Computed values

With MACE-MPA-0 (machine-learned potential), we obtain for CuCoTi6 (No. 187) a wavenumber of the lowest-lying optical phonon at the Brillouin zone centre (negative if imaginary) of -116.3 cm-1.

With HSE06@PBE, we obtain for PbZrBa2O6 (No. 225) ((001)-plane biaxial strain: -1%) a theoretical minimum direct band gap of 3.833 eV.

With rev-vdW-DF2, we obtain for an atomically thin sheet of GeSb2Se4 (in-plane uniaxial ε = +2%, ⊥ shortest lattice translation, other dimensions kept constant) an average distance from each atom to its closest neighbor of 2.787 Å, a vertical distance between the top and bottom atoms of 10.43 Å, a minimum first-shell distance around Se of 2.640 Å and a maximum distance from Se to its first-shell neighbors of 3.008 Å.

With DFT (PBE), we obtain for SnZrPb2O6 (No. 99) a formation energy of -1.94 eV per atom.

Calculations on an atomically thin sheet of BiSbTe3 (strained -3% along both in-plane axes) with DFT (PBEsol) yield an IP of 4.83 eV.

With DFT (PBEsol), we obtain for Cu2Ti3TeP6O24 (R3) (-3% biaxial strain in the (0001) plane) (remark: doubtful: the cell isn't fully relaxed) a ΔE vs. the undeformed cell of 10.99 meV/atom and an average in-plane stress (σ_xx + σ_yy)/2 (tensile > 0) of -3.944 GPa.

With DFT (PBE), we obtain for RuCoNa2O4 (No. 12) ((100)-plane biaxial strain: +2.4%) a density of states N(E) averaged over approximately E_F ± 0.2 eV of 0.656 states/eV per atom, a spin polarisation near the Fermi level of -76.17 %, a maximum site-projected spin moment of 2.561 μB, a ΔE vs. the undeformed cell of 8.473 meV/atom and an average in-plane stress (σ_xx + σ_yy)/2 (tensile > 0) of 4.686 GPa.

Calculations on Mg6S5Se (No. 156) with SevenNet-0 (machine-learned potential) yield a volume of 23.7 Å³/atom.